Compound & Space group & System & Functional & Remark & Result \\
\hline
zinc-blende GaP & F-43m & H on P's site, neutral, H relaxed off the site, like an interstitial beside a vacancy, 1e20 defects/cm³, 300 K, relaxation-time approximation & PBEsol (partly with r²SCAN force constants) + T-matrix and Boltzmann transport & the same calculation in r2SCAN missed its lab check & phonon frequency at 50% thermal conductivity accumulation 1.2 THz; MFP at the 50% point of the phonon thermal conductivity accumulation function 590 nm \\
AlAs (aluminium arsenide) & - & C_Al center, BTE-RTA, T = 300 K, q = +1, n_def = 1e20 cm⁻³, carrier-phonon scattering not included & PBEsol (partly with r²SCAN force constants) + T-matrix and Boltzmann transport & the same calculation in r2SCAN missed its lab check on dopants that give free carriers; the defect's scattering is probably a little low & phonon frequency at 50% thermal conductivity accumulation 1.5 THz; MFP at the 50% point of the phonon thermal conductivity accumulation function 580 nm \\
GaSb (gallium(III) antimonide) & - & Ge_Sb center, BTE-RTA, T = 300 K, q = -1, n_def = 1e20 cm⁻³, carrier-phonon scattering not included & HSE06 (partly with r²SCAN force constants) + T-matrix and Boltzmann transport & the same calculation in r2SCAN missed its lab check on dopants that give free carriers; the defect's scattering is probably a little low & phonon frequency at 50% thermal conductivity accumulation 1.2 THz; MFP at the 50% point of the phonon thermal conductivity accumulation function 650 nm \\
rutile SnO2 & P42/mnm & interstitial Fe, charge +3, 5 unpaired electrons, no free-carrier scattering, 1e20 defects/cm³, 300 K, relaxation-time approximation & PBEsol (partly with r²SCAN force constants) + T-matrix and Boltzmann transport & the same calculation in r2SCAN missed its lab check on dopants that give free carriers; the defect's scattering is probably a little low; leaves out scattering by the defect's spin or reorientation; rough, as an atom is too loosely held to be harmonic & phonon frequency at 50% thermal conductivity accumulation 2.4 THz; MFP at the 50% point of the phonon thermal conductivity accumulation function 51 nm \\
beta-trisilicon tetranitride & - & P_N center, neutral off-center P on the N 6h site, 1×10²⁰ defects/cm³, 300 K, RTA & HSE06 (partly with r²SCAN force constants) + T-matrix and Boltzmann transport & the same calculation in r2SCAN missed its lab check; may not be converged in the phonon mesh; this method makes the pure crystal's conductivity far too high & phonon frequency at 50% thermal conductivity accumulation 3.2 THz; MFP at the 50% point of the phonon thermal conductivity accumulation function 350 nm \\
zinc-blende boron monophosphide & No. 216 & Zr_B center, charge state +1, off-center Zr, free-carrier scattering neglected, defect concentration 1×10²⁰ cm⁻³, 300 K, RTA & PBEsol (partly with r²SCAN force constants) + T-matrix and Boltzmann transport & the same calculation in r2SCAN missed its lab check on dopants that give free carriers; from a small supercell, whose images affect the defect strongly & phonon frequency at 50% thermal conductivity accumulation 2.6 THz; MFP at the 50% point of the phonon thermal conductivity accumulation function 540 nm \\
ZnInGaO4 & R3m & Hf on Zn's site, ordered model, charge +2, no free-carrier scattering, 1e20 defects/cm³, 300 K, relaxation-time approximation & HSE06 (partly with r²SCAN force constants) + T-matrix and Boltzmann transport & the same calculation in r2SCAN missed its lab check on dopants that give free carriers; the defect's scattering is probably a little low; the real, disordered material conducts heat much less well & phonon frequency at 50% thermal conductivity accumulation 1.4 THz; MFP at the 50% point of the phonon thermal conductivity accumulation function 220 nm \\
BN & F-43m & Be on B's site, charge -1, no free-carrier scattering, 1e20 defects/cm³, 300 K, relaxation-time approximation & PBEsol (partly with r²SCAN force constants) + T-matrix and Boltzmann transport & the same calculation in r2SCAN missed its lab check on dopants that give free carriers; the defect's scattering is probably a little low & phonon frequency at 50% thermal conductivity accumulation 9.6 THz; MFP at the 50% point of the phonon thermal conductivity accumulation function 320 nm \\
monoclinic hafnium dioxide & - & Al_Hf center, BTE-RTA, T = 300 K, q = +1, n_def = 1e20 cm⁻³, carrier-phonon scattering not included & r²SCAN + T-matrix and Boltzmann transport & this method missed its lab check on dopants that give free carriers; the defect's scattering is probably a little low; the host's anharmonic force constants fit less well than usual & phonon frequency at 50% thermal conductivity accumulation 2.3 THz; MFP at the 50% point of the phonon thermal conductivity accumulation function 22 nm \\
GaAs (gallium(III) arsenide) & - & Ru_Ga center, BTE-RTA, T = 300 K, q = +1, n_def = 1e20 cm⁻³, carrier-phonon scattering not included & HSE06 (partly with r²SCAN force constants) + T-matrix and Boltzmann transport & the same calculation in r2SCAN missed its lab check on dopants that give free carriers; the defect's scattering is probably a little low; from a small supercell, whose images affect the defect strongly & phonon frequency at 50% thermal conductivity accumulation 1.6 THz; MFP at the 50% point of the phonon thermal conductivity accumulation function 240 nm \\
wurtzite AlN & P63mc & Se on N's site, charge +1, no free-carrier scattering, 1e20 defects/cm³, 300 K, relaxation-time approximation & PBEsol (partly with r²SCAN force constants) + T-matrix and Boltzmann transport & the same calculation in r2SCAN missed its lab check on dopants that give free carriers; the defect's scattering is probably a little low & phonon frequency at 50% thermal conductivity accumulation 4.8 THz; MFP at the 50% point of the phonon thermal conductivity accumulation function 120 nm \\
4H-SiC & P63mc & In on C's site, 4H polytype, hexagonal (h) C site, charge -1, no free-carrier scattering, 1e20 defects/cm³, 300 K, relaxation-time approximation & HSE06 (partly with r²SCAN force constants) + T-matrix and Boltzmann transport & the same calculation in r2SCAN missed its lab check on dopants that give free carriers; the defect's scattering is probably a little low; from a small supercell, whose images affect the defect strongly & phonon frequency at 50% thermal conductivity accumulation 2.6 THz; MFP at the 50% point of the phonon thermal conductivity accumulation function 670 nm \\
alpha-Ga2O3 & R-3c & vacancy on O's site, charge +2, no free-carrier scattering, 1e20 defects/cm³, 300 K, relaxation-time approximation & r²SCAN + T-matrix and Boltzmann transport & this method missed its lab check on dopants that give free carriers; the defect's scattering is probably a little low; the change in the bonds probably reaches beyond the atoms calculated; a lower structure may have been missed; this charge state may not be the stable one & phonon frequency at 50% thermal conductivity accumulation 2.5 THz; MFP at the 50% point of the phonon thermal conductivity accumulation function 59 nm \\
zinc-blende aluminium phosphide & - & H_P center, charge state 0, off-center H resembling a vacancy-interstitial pair, defect density 1e20 cm⁻³, RTA at 300 K & HSE06 (partly with r²SCAN force constants) + T-matrix and Boltzmann transport & the same calculation in r2SCAN missed its lab check & phonon frequency at 50% thermal conductivity accumulation 2.1 THz; MFP at the 50% point of the phonon thermal conductivity accumulation function 200 nm \\
GaN (gallium(III) nitride) & - & Er_Ga center, defect charge q = 0, n_def = 1 × 10^20 cm^-3, T = 300 K, RTA solution & r²SCAN + T-matrix and Boltzmann transport & this method missed its lab check & phonon frequency at 50% thermal conductivity accumulation 3.5 THz; MFP at the 50% point of the phonon thermal conductivity accumulation function 140 nm \\
cubic C (carbon) & No. 227 & substitutional vanadium impurity, charge state +1, off-center V, free-carrier scattering neglected, defect concentration 1×10²⁰ cm⁻³, 300 K, RTA & r²SCAN + T-matrix and Boltzmann transport & this method missed its lab check on dopants that give free carriers & phonon frequency at 50% thermal conductivity accumulation 5.0 THz; MFP at the 50% point of the phonon thermal conductivity accumulation function 1800 nm \\
monoclinic zirconium oxide & - & N_O center, single-mode relaxation-time approximation at 300 K, 1×10²⁰ defects per cm³ of charge -1 on 3-coordinated O sites, excluding scattering by free carriers & HSE06 (partly with r²SCAN force constants) + T-matrix and Boltzmann transport & the same calculation in r2SCAN missed its lab check on dopants that give free carriers; the defect's scattering is probably a little low; the host's anharmonic force constants fit less well than usual & phonon frequency at 50% thermal conductivity accumulation 2.8 THz; MFP at the 50% point of the phonon thermal conductivity accumulation function 31 nm \\
zinc-blende Ge0.5Si0.5 & No. 216 & Hf_Si center, RTA, T = 300 K, defect concentration 1×10²⁰ cm⁻³, charge state 0, ordered model & HSE06 (partly with r²SCAN force constants) + T-matrix and Boltzmann transport & the same calculation in r2SCAN missed its lab check; from a small supercell, whose images affect the defect strongly; the real, disordered material conducts heat much less well & phonon frequency at 50% thermal conductivity accumulation 1.3 THz; MFP at the 50% point of the phonon thermal conductivity accumulation function 150 nm \\
InP (indium(III) phosphide) & - & C_In center, BTE-RTA, T = 300 K, q = +1, n_def = 1e20 cm⁻³, carrier-phonon scattering not included & r²SCAN + T-matrix and Boltzmann transport & this method missed its lab check on dopants that give free carriers; the defect's scattering is probably a little low & phonon frequency at 50% thermal conductivity accumulation 1.1 THz; MFP at the 50% point of the phonon thermal conductivity accumulation function 510 nm \\
Si (elemental silicon) & - & B_Si center, BTE-RTA, T = 300 K, q = -1, n_def = 1e20 cm⁻³, carrier-phonon scattering not included & HSE06 (partly with r²SCAN force constants) + T-matrix and Boltzmann transport & the same calculation in r2SCAN missed its lab check on dopants that give free carriers & phonon frequency at 50% thermal conductivity accumulation 2.1 THz; MFP at the 50% point of the phonon thermal conductivity accumulation function 1100 nm \\
MgO & Fm-3m & vacancy on O's site, charge +2, no free-carrier scattering, 1e20 defects/cm³, 300 K, relaxation-time approximation & r²SCAN + T-matrix and Boltzmann transport & this method missed its lab check on dopants that give free carriers; the defect's scattering is probably a little low; a lower structure may have been missed; this charge state may not be the stable one & phonon frequency at 50% thermal conductivity accumulation 5.6 THz; MFP at the 50% point of the phonon thermal conductivity accumulation function 33 nm \\
diamond-cubic Ge & Fd-3m & O on Ge's site, charge -1, 1 unpaired electron, O relaxed off the site, like an interstitial beside a vacancy, no free-carrier scattering, 1e20 defects/cm³, 300 K, relaxation-time approximation & HSE06 (partly with r²SCAN force constants) + T-matrix and Boltzmann transport & the same calculation in r2SCAN missed its lab check on dopants that give free carriers; leaves out scattering by the defect's spin or reorientation; from a small supercell, whose images affect the defect strongly; rough, as an atom is too loosely held to be harmonic & phonon frequency at 50% thermal conductivity accumulation 0.85 THz; MFP at the 50% point of the phonon thermal conductivity accumulation function 980 nm \\
bixbyite In2O3 & Ia-3 & Zn on In's site, C2-symmetric In site, charge -1, no free-carrier scattering, 1e20 defects/cm³, 300 K, relaxation-time approximation & PBEsol (partly with r²SCAN force constants) + T-matrix and Boltzmann transport & the same calculation in r2SCAN missed its lab check on dopants that give free carriers; the defect's scattering is probably a little low & phonon frequency at 50% thermal conductivity accumulation 1.5 THz; MFP at the 50% point of the phonon thermal conductivity accumulation function 130 nm \\
InAs (indium(III) arsenide) & - & Li_In center, BTE-RTA, T = 300 K, q = -2, n_def = 1e20 cm⁻³, carrier-phonon scattering not included & HSE06 (partly with r²SCAN force constants) + T-matrix and Boltzmann transport & the same calculation in r2SCAN missed its lab check on dopants that give free carriers; the defect's scattering is probably a little low; the change in the bonds probably reaches beyond the atoms calculated & phonon frequency at 50% thermal conductivity accumulation 0.86 THz; MFP at the 50% point of the phonon thermal conductivity accumulation function 430 nm \\
sapphire (aluminium oxide) & - & Pb_Al center, BTE-RTA, T = 300 K, q = +1, n_def = 1e20 cm⁻³, carrier-phonon scattering not included & HSE06 (partly with r²SCAN force constants) + T-matrix and Boltzmann transport & the same calculation in r2SCAN missed its lab check on dopants that give free carriers; the defect's scattering is probably a little low; may not be converged in the phonon mesh & phonon frequency at 50% thermal conductivity accumulation 5.6 THz; MFP at the 50% point of the phonon thermal conductivity accumulation function 25 nm \\
α-beryllia & - & T = 300 K, BTE-RTA & PBEsol (partly with r²SCAN force constants) + Boltzmann transport (3- and 4-phonon and isotope scattering) & - & phonon frequency at 10% thermal conductivity accumulation 2.5 THz; phonon frequency at 50% thermal conductivity accumulation 10 THz; phonon frequency at 90% thermal conductivity accumulation 16 THz \\
ZnO (zinc(II) oxide) & - & Sn_Zn center, BTE-RTA, T = 300 K, q = +2, n_def = 1e20 cm⁻³, carrier-phonon scattering not included & PBEsol (partly with r²SCAN force constants) + T-matrix and Boltzmann transport & the same calculation in r2SCAN missed its lab check on dopants that give free carriers; the defect's scattering is probably a little low; the change in the bonds probably reaches beyond the atoms calculated & phonon frequency at 50% thermal conductivity accumulation 1.8 THz; MFP at the 50% point of the phonon thermal conductivity accumulation function 110 nm \\
InN (indium(III) nitride) & - & O_N center, BTE-RTA, T = 300 K, q = +1, n_def = 1e20 cm⁻³, carrier-phonon scattering not included & HSE06 (partly with r²SCAN force constants) + T-matrix and Boltzmann transport & the same calculation in r2SCAN missed its lab check on dopants that give free carriers; the defect's scattering is probably a little low & phonon frequency at 50% thermal conductivity accumulation 2.2 THz; MFP at the 50% point of the phonon thermal conductivity accumulation function 260 nm \\